DFT results

AgPu$_2$S$_4$ (Fd$\bar{3}$m) by r²SCAN+rVV10 → volume 25.8 Å³ per atom
Zr4IrAg (P4/mmm) by DFT (r2SCAN) → shear modulus 46.7 GPa, Young's modulus 125 GPa, Poisson ratio 0.34, density 9.01 g/cm³, hydrostatic bulk modulus 127 GPa, universal anisotropy index 0.71
Pd$_2$HfSn (Pmmn) by DFT (r2SCAN) → reflectance (450 nm) 47 %, reflectance (550 nm) 47 %, reflectance (633 nm) 51 %, reflectance (650 nm) 51 %
CoMn$_3$N$_4$ (I$\bar{4}$2m) by DFT (r2SCAN) → interband ε2 (0.5 eV) 55, interband ε2 (0.75 eV) 38, interband ε2 (1 eV) 27, interband ε2 (1.25 eV) 21, interband ε2 (1.5 eV) 16, interband ε2 (2 eV) 13
BaCa3Au2 (C2/m) by DFT (r2SCAN) → shear modulus 9.9 GPa, Young's modulus 26.1 GPa, Poisson ratio 0.31, density 5.32 g/cm³, hydrostatic bulk modulus 22.2 GPa, universal anisotropy index 1.0
MgCrTi(PO$_4$)$_3$ (R3c) by hybrid DFT (HSE06) → calculated band gap 3.81 eV
La$_6$Bi$_3$As$_2$Se (C2/m) by r²SCAN+rVV10 → formation energy -1.64 eV per atom
La2NTeF (#119) by DFT (r2SCAN) → bulk modulus 68 GPa
KMoSbO5 (P21/c) by DFT (r2SCAN) → elastic constant (C46) 7.2 GPa
LaFe2B6 (Immm) by DFT (r2SCAN) → mean Bader charge (La) 1.51 e, mean Bader charge (Fe) 0.56 e, mean Bader charge (B) -0.44 e
KLiNp$_2$Br$_8$ (P$\bar{1}$) by r²SCAN+U → field gradient Vzz (K) -1.39 ×10²¹ V/m², field gradient's asymmetry (K) 0.76, quadrupole coupling size (K) 2.03 MHz, highest NQR line (K) 1.11 MHz, field gradient Vzz (Li) 0.113 ×10²¹ V/m², field gradient's asymmetry (Li) 0.30
Gd3MnI3 (P21/m) by r²SCAN+rVV10 → electrons per atom (filled shells, I 5p) 5.2, band centre from the Fermi level (filled shells, I 5p) -4.78 eV
Y$_2$Cu$_3$Ag (P4mm) by DFT (r2SCAN) → field gradient Vzz (Ag) 0.78 ×10²¹ V/m², field gradient's asymmetry (Ag) 0.00
Ca$_3$Ni$_3$(AsO$_4$)$_4$ (P2$_1$/c) by r²SCAN+U → nearest neighbours (As–O) 1.66 Å, nearest neighbours (Ni–O) 1.95 Å, nearest neighbours (Ca–O) 2.28 Å
Hf$_6$Os$_7$Al$_{16}$ (Fm$\bar{3}$m) by DFT (r2SCAN) → absorption of a small sphere in water (400 to 700 nm) 19 μm²/μm³, absorption of a small sphere in water (700 to 1350 nm) 5.9 μm²/μm³
Hf$_3$TiSb$_2$As$_2$ (P3m1) by DFT (r2SCAN) → states at the Fermi level per eV per atom of its element (Hf 5d) 0.46, states at the Fermi level per eV per atom of its element (Ti 3d) 0.73, states at the Fermi level per eV per atom of its element (Sb 5s) 0.005, states at the Fermi level per eV per atom of its element (Sb 5p) 0.040, states at the Fermi level per eV per atom of its element (As 4s) 0.001, states at the Fermi level per eV per atom of its element (As 4p) 0.025
MgCoGa3 (Pnma) by DFT (r2SCAN) → states at the Fermi level per eV per atom of its element (Co 3d) 1.16, states at the Fermi level per eV per atom of its element (Ga 4s) 0.056, states at the Fermi level per eV per atom of its element (Ga 4p) 0.39
K$_3$CeTm$_3$S$_8$ (R$\bar{3}$m) by r²SCAN+rVV10 → formation energy -2.15 eV per atom
As2TeSe2 (C2/m) by r²SCAN+rVV10 → energy above hull 2 meV/atom, cohesive energy 2.90 eV/atom, density 5.55 g/cm³, formation energy with spin-orbit coupling -0.089 eV/atom
C$_8$H$_8$Br$_2$F$_2$ (P2$_1$/c) by r²SCAN+rVV10 → gap slope with pressure 117 meV/GPa, calculated gap slope with log volume -1.26 eV, calculated least direct gap slope with log volume -1.29 eV, hydrostatic bulk modulus 10.8 GPa
CaPbLa2O6 (R3) by DFT (r2SCAN) → hole mass (in the ab plane) 2.0 m_e, hole mass (along c) 3.6 m_e
Cr$_3$N$_2$ (I4/mmm) by DFT (r2SCAN) → shear modulus 146 GPa, Young's modulus 347 GPa, Poisson ratio 0.19, density 6.14 g/cm³, hydrostatic bulk modulus 187 GPa, universal anisotropy index 0.45
LaPrGeCl$_2$ (P3m1) by r²SCAN+rVV10 shifted to the HSE06 gap → refractive index at long wavelengths 3.36, electronic permittivity 11.3, refractive index at 589 nm 2.50, birefringence at long wavelengths 0.782, birefringence at 589 nm 1.474, onset of direct absorption at 1 per μm 0.87 eV
La$_2$Co$_2$Ga (Immm) by DFT (r2SCAN) (remark: metallic, and in good metals electrons carry most of the heat) → bulk over shear modulus 3.93, longitudinal sound speed 3.20 km/s, transverse sound speed 1.40 km/s, mean sound speed 1.58 km/s, Debye temperature 170 K, minimum lattice thermal conductivity 0.44 W/(m K)